Computed values

A (010) slab of ordered W₀.₇₅Mo₀.₂₅Si₂ (Immm, #71) (t_film = 3.9 Å) was studied in DFT (PBEsol), where its E_surf equals 2.68 J/m2.

Within DFT-LDA, the (0001) surface of alpha-quartz SiO2 (P3221) (5.5 Å film) (remark: doubtful: it includes the strain energy of another functional's geometry) is found to have an E_surf of 2.63 J/m2. Measurements on SiO2 (quartz, P3121) find a mean surface energy of 0.78 J/m² (powder).

A (100) slab of Sr₂ZrSnO₆ (P4/mbm, #127) (t_film = 5.8 Å) was studied in PET-OMat-S (machine-learned potential), where its E_surf equals 0.86 J/m2.

Within PBE+D3, a (110) slab of AlSb (t_film = 13.1 Å) (remark: doubtful: it includes the strain energy of another functional's geometry) is found to have an E_surf of 0.74 J/m2.